Calculated properties

Q: What does strained cells' levels (r²SCAN, without spin-orbit coupling) give for Au3NbTe4 (space group P-43m) (temperature: 300, bands: hse06, carriers: electrons, doping: 19)?
A: The electron deformation potential is 1.5 eV.

Task: estimate the strained cells' levels (r²SCAN, without spin-orbit coupling) result for AgScSe2 (space group R-3m) (temperature: 600, bands: hse06, carriers: electrons, doping: 19).
Answer: electron deformation potential 1.5 eV

Q: What does strained cells' levels (r²SCAN, without spin-orbit coupling) give for CsLuCdTe3 (space group Cmcm) (temperature: 300, bands: hse06, carriers: electrons, doping: 19)?
A: The electron deformation potential is 1.8 eV.